Within r2SCAN, a vacancy of Si next to interstitial Li in diamond cubic Si in Fd-3m (net spin 2 μB at charge -1 and 1 μB at charge -2) (remark: the spin is unsure; one charge would lose its carrier to a band; such energies were too low in their lab check) is found to have a vertical optical ionization energy, electron to the conduction band, initial charge state -2 of 0.08 eV and a vertical emission energy for radiative capture of a hole by the defect in charge state -2 of 0.69 eV.
An O atom (neighbours Ga at 1.86 Å (which has 4 O), In at 2.13 Å (5 O), In at 2.21 Å (5 O); 2.43 Å from the defect) at an O vacancy (charge +2; the missing O was bonded to 3 In and 1 Ga; nearest metals In at 2.2 Å, Ga at 2.3 Å, In at 2.3 Å, In at 2.8 Å and Ga at 3.1 Å) in amorphous In-Ga mixed oxide with a molar In-to-Ga ratio of 3:1 (1 eV broadening, energies calibrated against the measured ZnO peak) was studied in LAK with a full core hole on r2SCAN geometries (remark: such values missed their lab check; a learned potential made the glass), where its rising-edge energy at 0.25 Mb in the O K-edge absorption spectrum equals 531.66 eV, its spectral centroid Ec of the oxygen K-edge absorption in the range 528 to 548 eV equals 538.27 eV, its O K-edge XAS peak position (1st of 2 peaks) equals 533.7 eV and its photon energy of O K-edge absorption peak 2 of 2 equals 538.7 eV.